Calculated properties

When Sc₃Ti₄Ge₂N₁₀ [P-3m1] is calculated with phonons alone in PBEsol, at 300 K, the electron λ_mfp(300 K) is 5.4 nm.

We ran HSE06 on HoIr₃O₆ [C2/m] (remark: 4f levels left out) and found that its calculated Eg is 3.31 eV.